DFT results

Compound; Symmetry; Case; Functional; DOS within ~0.4 eV of EF [states/eV per atom]
B2 AlNi; Pm-3m, cubic; substitutional germanium impurity at the aluminum site, 1/16 substitution; r2SCAN; 0.420